HSE06@PBE predicts that B2 RbCl (+3.6% uniaxial strain along [110]) has a computed VBM–CBM gap of 6.32 eV. Measurements on unstrained RbCl (Fm-3m) find a band gap of 8.3 eV.
SevenNet-0 (machine-learned potential) gives Ru3Co6Ag5 (#156) (remark: without LO-TO splitting) a highest phonon wavenumber at q = 0 (without LO–TO splitting) of 322 cm-1.
DFT-PBE gives SrNi4Sn2 (#140) a ΔEf of -0.31 eV per atom.
DFT (LDA) predicts that Pd5CoSi2Ge (#38) has a DOS near EF (about ±0.2 eV) of 0.448 states/eV per atom.
DFT-PBE gives Ta3Mo3N4 (#99) (+0.5% uniaxial strain along [110]) (remark: without LO-TO splitting) a highest phonon wavenumber at q = 0 (without LO–TO splitting) of 592 cm-1.
DFT-PBE gives L10 NiZn (#123) a density of 8.552 g/cc, an average nearest-neighbor distance of 2.523 angstrom, a unit cell dimension a of 2.709 angstrom, a lattice constant c of 3.282 angstrom and a shortest Ni–X distance (X any atom) of 2.523 angstrom. In the lab, it shows a = 2.747, c = 3.19 Å (β1, CuAu (L1_0) type, at 50 at.% Ni, X-ray diffraction).
SevenNet-0+D3(BJ) (machine-learned potential) gives ordered Hf0.5Zr0.5O2 (#115) (+2% biaxial strain in the (001) plane) a strain energy per atom of 14.88 meV/atom and an average in-plane stress (σxx + σyy)/2 (tensile > 0) of 10.50 GPa.
DFT (r2SCAN) predicts that a 2D slab of ordered In0.75Ga0.25Se0.75S0.25 (+1.5% biaxial strain in its plane) (remark: without LO-TO splitting) has a highest phonon wavenumber at q = 0 (without LO–TO splitting) of 290 cm-1.
DFT-PBE gives ordered In0.5Ga0.5N (#156) a unit cell dimension a of 3.398 angstrom, a lattice constant c of 16.69 angstrom, a density of 6.345 g/cc, an average nearest-neighbor distance of 2.028 angstrom, a shortest Ga–X distance (X in the first shell) of 1.947 angstrom and a longest Ga–neighbour distance in the first coordination sphere of 2.051 angstrom.
PBE+SOC predicts that WGeSi (#107) (remark: doubtful: it includes the strain energy of another functional's geometry) has a ΔEf of -0.08 eV per atom.
rev-vdW-DF2 predicts that VWSe2Te2 (#156) (on the lattice of TaWSe2Te2) has a DOS near EF (about ±0.2 eV) of 0.229 states/eV per atom, a spin polarization near the Fermi level of -50.31 % and a maximum local spin moment of 0.834 μB.
PET-OMat-S (machine-learned potential) predicts that GeSi2 (#74) has a lowest Γ-point phonon frequency excluding acoustic modes (imaginary reported as negative) of 102.0 cm-1.
PET-MAD-S 1.6 (machine-learned potential) gives Nb2AsP (Cm) (-1.5% uniaxial strain along [100]) a strain energy per atom of 1.991 meV/atom and a stress along the uniaxial loading direction (positive for tension) of -2.640 GPa.
DFT-PBEsol predicts that Co3Cu4Pt (#156) (+1.6% biaxial strain in the (0001) plane) has a volume of 11.9 Å³/atom.
DFT (LDA) predicts that a 2D slab of GeS (+0.8% uniaxial strain in its plane, at right angles to a shortest lattice vector) has an E_vac − E_CBM of 3.82 eV.
HSE06@PBE gives NaLaZr2O6 (Imm2) a computed VBM–CBM gap of 5.69 eV.